{"compound": "H-decorated Pt_Si near the (001) Si–SiO2 interface", "system": "3.6 Å into the Si from interface 1", "method": "HISS", "remark": "one site in one model; shallow levels aren't counted", "thermodynamically stable charge state with the Fermi level at the Si valence band maximum [e]": 1, "charge state of lowest formation energy at the Si conduction band minimum [e]": -1}